Calculated properties

Q: What does ωB97M-V//ωB97X-D3(BJ) give for gaseous Cu(nacnac)(NH3) (name: ammine(N,N'-dimethyl-2,4-pentanediiminato)copper) (remark: not checked against measurements; the ion is at best metastable)?
A: The anion vertical detachment energy (the anion is in loosely held pieces) is 0.21 eV.

Q: What does CCSD(T)//ωB97X-D3(BJ) give for gaseous HfEt(NMe2) (name: (dimethylamido)(ethyl)hafnium) (remark: not checked against measurements; more diffuse functions might bind the anion more)?
A: The anion vertical detachment energy is 0.19 eV.

Task: estimate the B2GP-PLYP-D3(BJ)//ωB97X-D3(BJ) result for gaseous Co(SiCl3)(CO)2 (name: dicarbonyl(trichlorosilyl)cobalt) (remark: not checked against measurements; spin-contaminated).
Answer: anion vertical detachment energy 3.04 eV

Task: estimate the B2GP-PLYP-D3(BJ)//ωB97X-D3(BJ) result for gaseous B(SiH3) (name: (silyl)boron) (remark: not checked against measurements).
Answer: anion vertical detachment energy 1.08 eV

Task: estimate the r2SCAN-D4//ωB97X-D3(BJ) result for gaseous CuCp(C2H4) (name: (cyclopentadienyl)(ethylene)copper) (remark: not checked against measurements; the ion is at best metastable).
Answer: anion vertical detachment energy (the anion is rearranged) 0.71 eV

Q: What does CCSD(T)//ωB97X-D3(BJ) give for gaseous HfH2F (name: fluorodihydridohafnium) (remark: not checked against measurements; spin-contaminated)?
A: The anion vertical detachment energy is 0.86 eV.

Task: estimate the ωB97M-V//ωB97X-D3(BJ) result for gaseous ZnMeF (name: fluoro(methyl)zinc) (remark: not checked against measurements; the ion is at best metastable).
Answer: anion vertical detachment energy 0.86 eV

Task: estimate the r2SCAN-D4//ωB97X-D3(BJ) result for gaseous CH2FI (name: fluoroiodomethane) (remark: not checked against measurements; not a one-electron transition, so may not be a spectrum's first strong band).
Answer: anion vertical detachment energy (the anion is in loosely held pieces) 3.08 eV